r2SCAN meta-GGA gives LiMnOs3 (space group P-1, triclinic) a theoretical energy band gap of 0.00 eV.

r2SCAN+U+rVV10 gives CuSi2O5 (space group C2/m, monoclinic) a theoretical energy band gap of 2.47 eV.